Simulation summary

LiH3NBr in P2_1 by HSE06+D3 => computed electronic band gap 5.84 eV
Sc2Cu2Ga in P4/mbm, -1.2% uniaxial strain along [110] by DFT-r2SCAN => computed electronic band gap 0.00 eV
HgPbSe2 in R-3m by WC => computed electronic band gap 0.00 eV
SnHgNa2Se4 in I-42m by DFT-HSE06 => computed electronic band gap 2.10 eV
SbBTe in R-3m by DFT (LDA) => computed electronic band gap 0.00 eV
InPd in C2/m by HSEsol => computed electronic band gap 0.00 eV; vs measured: InPd (B2, Pm-3m): band gap 0 eV (a metal, no gap)
Zr2Al3 in Fdd2 by DFT-r2SCAN => computed electronic band gap 0.00 eV
Bi2AgLiSe4 in P2/m by DFT-HSE06 => computed electronic band gap 0.86 eV